## Sc₃Pt₂ in P3̄m1, No. 164
HSE results
E_f: -1.23 eV/atom

## MoWBC₂ in Pmm2, No. 25, superlattice with 2/2 periodicity
PET-MAD-S 1.6 (machine-learned potential) results
atomic volume: 9.2 Å^3/atom

## Cr₂Co₂AlGa in Amm2, No. 38, superlattice with 1/1 periodicity
MACE-MPA-0 (machine-learned potential) results
E_f: -0.10 eV/atom

## TaNbRu₂Co₂Al₂ in P4̄m2, No. 115, superlattice with 1/1 periodicity
LDA results
magnetic moment per atom: 0.11 μB/atom

## Li₂LaYCu₄P₄ in P3̄m1, No. 164, superlattice with 1/1 periodicity
r²SCAN results
atomic volume: 15.5 Å^3/atom

## Ni₂Ga₂Al in P3̄m1, No. 164
r²SCAN results
atomic volume: 13.5 Å^3/atom

## AgAuIn₄ in P6̄m2, No. 187, superlattice with 1/1 periodicity
GGA-PBEsol results
atomic volume: 22.1 Å^3/atom

## Li₂LaBiSe₄ in P2/m, No. 10
PET-OMat-S (machine-learned potential) results
Voigt–Reuss–Hill shear modulus: 18.71 GPa
Young's modulus E in the Hill approximation: 47.88 GPa
Poisson's ratio (Voigt–Reuss–Hill average): 0.280
longitudinal wave speed cL in a polycrystal: 3.320 km/s
transverse acoustic velocity vT in polycrystalline form: 1.836 km/s
Debye temperature from elastic constants: 207.3 K